First-principles data

[r²SCAN on r²SCAN+rVV10 geometries] bare β-Si3N4(0001), reacted HfCp(NMe2)3 (split into C11H22HfN3 (on N and Si) and H (on N)), coverage 0.67 per nm² (remark: the surface is metastable, as it has a lower form; other products may be lower): shift of the vacuum level by the adsorbate (relative to the adsorbate-free surface) = -1.59 eV
[r²SCAN on r²SCAN+rVV10 geometries] hydroxylated (-111) surface of monoclinic HfO2 (2.3 terminal OH/nm², 2.3 bridging OH/nm², 2.3 H2O/nm²), adsorbed product of the step O-H* + SiH3(NiPr2) → O-SiH3* + HNiPr2, adsorbate coverage of 0.76 per nm² (remark: the product may have lower forms): shift of the vacuum level by the adsorbate (relative to the adsorbate-free surface) = 0.00 eV